{"compound": "YScIr", "space_group": "P-62m", "method": "DFT (r2SCAN)", "DOS at the Fermi level [per eV per atom]": 1.30}